Computed values

## double perovskite IrCaBa2O6, (100)-oriented surface, outermost layer CaIrO4, subsurface O and, on the other side, outermost layer O, subsurface 2 Ba
r2SCAN results
mean E_surf: 1.14 J m⁻²
energy of filled surface states above the top of the valence band: 0.36 eV
average isotropic surface stress (positive = tensile): 1.1 N/m

## Hg3SeS2 (Cc, monoclinic), (001)-oriented surface, outermost layer half a layer of Hg, subsurface SeS2
r²SCAN+rVV10 results
mean E_surf: 0.66 J m⁻²
average isotropic surface stress (positive = tensile): 0.7 N/m